DFT results

Compound	Symmetry	Case	Functional	Remark	Result
Lu2Pd2In	P4/mbm	(100) surface, 3.8 Å film	optB88-vdW	doubtful: the k-mesh, or the interpolation on it, may be too coarse	near-Fermi-level density of states (DOS, window half-width ≈ 0.2 eV) 0.806 states/eV per atom
3R-TaSe₂	-	-	LDA	-	near-Fermi-level density of states (DOS, window half-width ≈ 0.2 eV) 0.765 states/eV per atom; Fermi-surface average of v_F 2.803 10⁵ m/s
WCrSi4	C2/m	(100) surface, 11.5 Å film	PBE	doubtful	near-Fermi-level density of states (DOS, window half-width ≈ 0.2 eV) 0.522 states/eV per atom
CsCl-type CdSr	-	-	LDA (VWN)	-	near-Fermi-level density of states (DOS, window half-width ≈ 0.2 eV) 0.709 states/eV per atom; Fermi-surface average of v_F 5.652 10⁵ m/s
Ni	Fm-3m	(001) surface, 8.7 Å film	PBE	-	near-Fermi-level density of states (DOS, window half-width ≈ 0.2 eV) 1.626 states/eV per atom; DOS spin polarization near E_F -79.55 %; maximum spin magnetic moment on a single atom 0.735 μ_B
NiCo₂VSi₂	No. 11	(0 1 0) surface, 7.1 Å film	r2SCAN	-	near-Fermi-level density of states (DOS, window half-width ≈ 0.2 eV) 0.723 states/eV per atom
AcH₂	No. 225	(1 1 1) surface, 13.5 Å film	LDA+SOC	-	near-Fermi-level density of states (DOS, window half-width ≈ 0.2 eV) 0.336 states/eV per atom
ordered InP₀.₅As₀.₅	No. 166	-	PBEsol	-	near-Fermi-level density of states (DOS, window half-width ≈ 0.2 eV) 0.528 states/eV per atom; Fermi-surface average of v_F 7.100 10⁵ m/s
TiMo5	P4/mmm	(101) surface, 9.0 Å film	PBE	-	near-Fermi-level density of states (DOS, window half-width ≈ 0.2 eV) 0.942 states/eV per atom
NiPdV	No. 44	(1 1 0) surface, 4.3 Å film	PBE	-	near-Fermi-level density of states (DOS, window half-width ≈ 0.2 eV) 1.023 states/eV per atom
MnP	-	(100) film, about 8 Å thick, with As for the outermost P	LDA	doubtful	near-Fermi-level density of states (DOS, window half-width ≈ 0.2 eV) 0.931 states/eV per atom; DOS spin polarization near E_F -4.03 %; maximum spin magnetic moment on a single atom 1.103 μ_B
CoFeB₂	No. 26	(0 1 0) surface, 3.9 Å film	PBEsol	-	near-Fermi-level density of states (DOS, window half-width ≈ 0.2 eV) 0.939 states/eV per atom; DOS spin polarization near E_F -79.46 %; maximum spin magnetic moment on a single atom 2.295 μ_B
CGeSi₄	No. 44	(1 0 0) surface, 5.4 Å film	PBEsol	-	near-Fermi-level density of states (DOS, window half-width ≈ 0.2 eV) 0.524 states/eV per atom
ordered PdSi₀.₅Ge₀.₅	No. 26	-	PBEsol	-	near-Fermi-level density of states (DOS, window half-width ≈ 0.2 eV) 0.245 states/eV per atom
TaHf₂C₃	No. 71	(0 0 1) surface, 14.5 Å film	rev-vdW-DF2	-	near-Fermi-level density of states (DOS, window half-width ≈ 0.2 eV) 0.327 states/eV per atom
Mo₅Nb	-	(100)-oriented film, about 8 Å thick ({111} on the underlying cubic axes)	r2SCAN+SOC	-	near-Fermi-level density of states (DOS, window half-width ≈ 0.2 eV) 0.759 states/eV per atom